At the r2SCAN+rVV10 level, tetragonal BaWO4(101) covered by orthorhombic Mg2PN3(100) shows a work per unit area to separate the interface into two free surfaces of 0.99 J/m², a closest atomic contact across the interface of 2.07 Å and an interface dipole (ID) of 1.58 eV.
At the r2SCAN+rVV10 level, orthorhombic ZrTe5(010) covered by cubic NiMnSb(111) shows a work per unit area to separate the interface into two free surfaces of 1.50 J/m², a closest atomic contact across the interface of 2.50 Å and a work function difference (NiMnSb minus ZrTe5) of -0.40 eV.
At the r2SCAN+rVV10 level, hexagonal Ta2GaC(0001) covered by hexagonal TaB2(0001) shows a work per unit area to separate the interface into two free surfaces of 6.74 J/m², a closest atomic contact across the interface of 3.01 Å and a work function difference (TaB2 minus Ta2GaC) of -0.17 eV.
According to r2SCAN+rVV10, P-6m2 NbN(10-11) on Cmce Ga(100) has a work per unit area to separate the interface into two free surfaces of 2.84 J/m², a closest atomic contact across the interface of 2.72 Å and a work function difference (NbN minus Ga) of -0.83 eV.
According to r2SCAN+rVV10, orthorhombic Cs2S(001) covered by trigonal La2O2Se(01-11) has a work per unit area to separate the interface into two free surfaces of 0.37 J/m², a closest atomic contact across the interface of 3.05 Å and an interface dipole (ID) of 1.30 eV.
At the r2SCAN+rVV10 level, Ibam Ba2ZnAs2(110) on P-6m2 GaSe(0001) shows a work per unit area to separate the interface into two free surfaces of 0.31 J/m², a closest atomic contact across the interface of 3.35 Å and an interface dipole (ID) of -1.40 eV.
According to r2SCAN+rVV10, rhombohedral LiTaO3(11-20) covered by cubic Ta(110) (remark: this method failed a lab check: work of separation) has a work per unit area to separate the interface into two free surfaces of 2.72 J/m².
According to r2SCAN+rVV10, F-43m AlAs(110) on P42/mnm GeO2(110) has a work per unit area to separate the interface into two free surfaces of 0.85 J/m², a closest atomic contact across the interface of 1.82 Å and an interface dipole (ID) of -1.55 eV.